First-principles data

ScTaO4 in P-4m2, on the lattice of YTaO4 by GW (G0W0 from PBE) → calculated energy gap 3.81 eV
wurtzite GeC in P63mc, started as wurtzite by PBE+D3(BJ) → calculated energy gap 2.39 eV
Al2Ga5InSe8 in P3m1 by DFT-LDA → calculated energy gap 0.71 eV
GeSiC2 in I-42d by HSE06@PBE → calculated energy gap 2.39 eV
AlCuAgPt in F-43m, at the lattice parameters of NiAgCuAl by DFT (PBEsol) → calculated energy gap 0.00 eV
Al2ScLaO6 in P-3m1, biaxially strained by +1% in the (10-10) plane, cell otherwise fixed by PBE0 → calculated energy gap 5.71 eV
NaBiTe2 in I41/amd, +2.25% shear strain between [110] and [001] by hybrid DFT (HSE06) (remark: doubtful: the cells may differ in a second way, such as a distortion that only some of them made, so their differences needn't come from the stated change) → calculated energy gap 0.93 eV
MoNbS4 in P-6m2, uniaxial strain ∥ [11-20]: -0.75% by GFN1-xTB (tight binding) → calculated energy gap 0.00 eV